First-principles data

monoclinic Cu16Nb6O48Ta9W [C2], neutral Va_O by DFT-r2SCAN => net moment change per monovacancy (ΔM_vac) 0.00 μB
orthorhombic BiScSe3 [Pnma] by DFT-HSE06 => computed minimum direct band gap 1.78 eV
tetragonal Pt15Sn2Ta2Tm [I4/mmm], (001) facet by the study of adsorption in HSE06 (starting from r2SCAN's structures) => ΔE_H* (HSE06) -0.63 eV, ΔE_S* (HSE06) -2.11 eV, difference in adsorption energies (H minus S) at the HSE06 level 1.48 eV
Ca2MgN2 [Cmc21] by DFT-r2SCAN => bulk modulus B0 88 GPa
AgCuZnSiS4 [I-4], (112) surface by DFT-r2SCAN => surface energy 0.58 J m-2
TlNb3O8 [Cmcm] by DFT-r2SCAN => mass density 5.44 g/cm^3, E_compound − E_competing phases 3 meV atom⁻¹, crystal binding energy relative to isolated atoms 6.34 eV/atom
tetragonal Al2Mg2Ru3 [I4/mmm], (001) facet by DFT-r2SCAN => surface energy 0.55 J m-2
cubic Ga2Se16Sn2Sr6Zn3 [I213] by r2SCAN+rVV10, with faces that a learned potential relaxed and DFT didn't => energy of formation of a 5 nm nanocrystal based on surface slabs optimised with an ML potential instead of DFT -1.229 eV/atom